Crystal & Case & Functional & Remark & Result \\
\hline
lead-doped InSb (F-43m) with a dopant concentration of 4.5×10²⁰ atoms/cm³ (3.12% of the indium replaced) & periodically arranged neutral impurities, cell dimensions from r2SCAN+rVV10 for the undoped crystal, no spin-orbit interaction & TASK on r2SCAN geometries & not checked against measurements; its carriers are neither clearly free nor bound; the conduction band edge is ill-defined & shift on doping of the lowest level into which the conduction band edge splits (majority spin) -0.319 eV; spectral weight of the lowest level into which the conduction band edge splits (majority spin) 60 %; shift on doping of the second-lowest level into which the conduction band edge splits (majority spin) 0.255 eV; spectral weight of the second-lowest level into which the conduction band edge splits (majority spin) 37 % \\
Ru atom inserted into amorphous ZnSnO$_3$ & total charge +4, E$_F$ halfway between the band edges, sample mean over cells with the metal at each cell's lowest-energy site & HSE06 on r2SCAN geometries & not checked against measurements; a learned potential made the glass; charge or spin leaves the guest in some cells; an electronic state is unsure; this method may prefer other sites & solution energy (against a free Ru atom) -6.94 eV \\
hydroxyl-terminated monoclinic HfO$_2$ ($\bar{1}$11) (terminal OH: 2.3 nm⁻², bridging OH: 2.3 nm⁻², H$_2$O: 2.3 nm⁻²) & surface Hf atom (bonded to 6 O, and to Cl of the adsorbate; 2.0 Å below the adsorbate-free surface's top heavy atom) beside intact adsorbed SiMe3Cl, θ = 0.76 nm⁻² & HSE06 ΔSCF on r2SCAN+rVV10 geometries & its lab check passed, but had no case like this; less sure for a transition metal in a compound & core-level Hf 4f7/2 binding-energy shift (relative to the substrate's own line) 0.35 eV \\
CH$_3$C(CH$_2$)N* dissociating to CH$_3$C(CH)N* + H* on Al/Cu-terminated θ-CuAl$_2$(101) & - & r2SCAN+rVV10//rev-vdW-DF2 & the same calculation in rev-vdW-DF2 missed its lab check; the surface itself rearranges & activation barrier from the adsorbed reactant 1.10 eV \\
Cl elimination from adsorbed cyclo[C(CH$_2$CH$_3$)(SiCl$_3$)CHCHCHCH] to cyclo[C(CH$_2$CH$_3$)(SiCl$_2$)CHCHCHCH]* and Cl* on the NiSi(010) surface terminated by both Ni and Si (axes b < a < c) & - & rev-vdW-DF2 & this method missed its lab check & activation barrier from the adsorbed reactant 1.36 eV; energy of the transition state relative to the gas-phase reactant -0.77 eV \\
slab model of the orthorhombic Pca21 HfO$_2$ (111) surface (free-standing, 6 cation layers) & polar axis c, with 1 × (OH⁻ added on the positive face and H⁺ added on the negative face), doped with 1 La for Hf and 1 interstitial H per 45 Å² cell, dopants in the middle layers & r2SCAN on r2SCAN+rVV10 geometries & not checked against measurements & solution energy (taking up hexagonal La2O3 and H2O and giving off monoclinic HfO2) 0.632 eV per La \\
layered hexagonal (held flat) ZnS with Ca on 33.3% of the cation sites & stress-free, one quasi-random Zn32Ca16S48 cell & DFT-LDA & not checked against measurements & energy relative to the wurtzite phase 150.2 meV per formula unit \\
an SnS-type monolayer of Sn2SSe (Sn and S above, Sn and Se below) & relaxed from a polar start & r²SCAN & not checked against measurements & effective charge of a metal atom over its polar displacement 4.3 e \\